First-principles data

Sr-doped polar orthorhombic ZrO$_{2}$ (Pca2₁) with Sr on 3.12% of cation sites and charge-compensating vacancies on 1.56% of O sites, (001)-oriented film, ε = +1% (biaxial), one Zr$_{31}$SrO$_{63}$ special quasirandom structure, monodomain, x1 along the long cell axis, x3 along P referenced to fluorite by PBEsol (remark: not checked against measurements) -> stiffness tensor element c$_{44}$ 76 GPa, stiffness tensor element c$_{55}$ 69 GPa, stiffness tensor element c$_{66}$ 98 GPa
Ru-for-Hf substitution in amorphous Hf$_{41}$Si$_{11}$N$_{48}$, site average by r2SCAN (remark: not checked against measurements; a learned potential made the glass; the electronic state varies in some hops; some hops don't start from their lowest state; sites were chosen for an easy hop of the host's atom) -> energy barrier for hopping into an adjacent Hf vacancy 1.15 eV
Ru(0001), with a full layer of H in fcc hollows, C atom (in C11H24HfN3, which has no bond to the surface; bonded to H, 2 C and Hf; one of 5 alike) of reacted HfCp(NMe2)3 (turned into C11H24HfN3 (with H from the slab, with no bond to the surface)), coverage 0.99 per nm² by r²SCAN ΔSCF on r²SCAN+rVV10 geometries (remark: not checked against measurements; other products may be lower; the hole is probably overscreened in this small cell; a charge-transfer final state, so the main line may lie higher) -> core-level C 1s binding-energy shift (relative to C bonded to H, 2 C and Hf in gaseous HfCp(NMe2)3, after adding the adsorbate-free surface's work function) 0.82 eV, final-state (screening) part of the C 1s shift (relative to C bonded to H, 2 C and Hf in gaseous HfCp(NMe2)3, after adding the adsorbate-free surface's work function) -1.50 eV
Si-Br bond cleavage in SiH$_{2}$(SiH$_{3}$)-Br (cluster model of halogen-etched Si) by aqueous HF$_{2}$⁻, explicit solvation by 3 further H2O, 1 mol dm⁻³ etchant, by an associative mechanism by r²SCAN-D4/SMD//B3LYP-D4 (remark: this method missed its lab check) -> G(reactant complex) − G(separated reactants) at 25 °C 30.5 kJ/mol, Gibbs free energy of the intermediate (adduct) relative to the separated reactants at 25 °C -22.7 kJ/mol, Gibbs energy of the second transition state relative to the separated reactants (Si-O forms and Si-Br breaks, 25 °C) -1.7 kJ/mol, Gibbs energy ΔG of the post-reactive complex relative to the reactants at infinite separation (25 °C) -37.6 kJ/mol